Crystal & Space group & Case & Method & Remark & Result \\
\hline
AgO6V2 & P-1, triclinic & - & DFT-r2SCAN & doubtful: it includes the strain energy of another functional's geometry & formation energy -2.01 eV per atom \\
ClFH8N2 & F-43m, cubic & - & DFT-PBEsol & - & calculated E_g 5.48 eV \\
AgCd & Pm-3m, cubic & +2.25% biaxial strain in the (001) plane, other dimensions held & SCAN & - & DOS within ~0.2 eV of E_F 0.254 states/eV per atom; mean carrier speed at the Fermi energy 15.56 10⁵ m/s; E_strain 9.019 meV/atom; avg. in-plane stress (+ = tension) 3.758 GPa \\
MnSiTe4Tl2 & I-42m, tetragonal & - & PBEsol+SOC & - & maximum atom-resolved spin moment 4.188 μ_B; highest atom-resolved orbital moment m_L in absolute value 0.030 μ_B \\
Nb5Sn2V & P-4m2, tetragonal & +1.6% biaxial strain in the (100) plane, other dimensions held & DFT-PBEsol & doubtful: the cells may differ in a second way, such as a distortion that only some of them made, so their differences needn't come from the stated change & DOS within ~0.2 eV of E_F 1.399 states/eV per atom; E_strain 8.405 meV/atom; avg. in-plane stress (+ = tension) 5.503 GPa \\
AuMnPd4 & P-1, triclinic & - & DFT-HSE06 & - & DOS within ~0.4 eV of E_F 0.419 states/eV per atom; maximum atom-resolved spin moment 4.462 μ_B \\
MoTi5 & P-3m1, trigonal & - & DFT-r2SCAN & - & V/N 16.6 Å³/atom \\
CoCu2Ni2 & I4mm, tetragonal & - & DFT-r2SCAN & doubtful: it includes the strain energy of another functional's geometry & formation energy 0.07 eV per atom \\
Ba4HgPb2 & R-3m, rhombohedral & - & DFT (LDA) & - & calculated E_g 0.37 eV \\
O8V2W & Cmm2, orthorhombic & -0.5% biaxial strain in the (001) plane & DFT-r2SCAN & - & hole effective mass (harmonic mean over directions) 1.852 m0; E_strain 0.748 meV/atom; avg. in-plane stress (+ = tension) -1.923 GPa \\
CdPb4S5 & Immm, orthorhombic & - & DFT-PBEsol & - & average electron effective mass 0.19 m0 \\
C2H8Cl2N4O2Zn & P-1, triclinic & - & HSE06+D3 & - & calculated E_g 6.42 eV \\
C28H14F2N4 & P-1, triclinic & - & DFT (LDA) & doubtful: the gap is so narrow that the bands may be inverted & hole effective mass (harmonic mean over directions) 0.582 m0 \\
AsCuPbS4 & C2, monoclinic & - & DFT-PBEsol & - & formation energy -0.18 eV per atom \\
At2Ge & P6_3mc, hexagonal & - & rev-vdW-DF2 & - & V/N 38.1 Å³/atom \\
BaCdO2 & P4/mmm, tetragonal & - & DFT-HSE06 & - & isotropic shear modulus μ (Hill approximation) 45.01 GPa; modulus of elasticity (Hill average) 116.2 GPa; elastic stiffness c11 142.5 GPa; elastic stiffness c12 69.82 GPa; elastic stiffness c13 59.84 GPa; elastic stiffness c33 172.7 GPa \\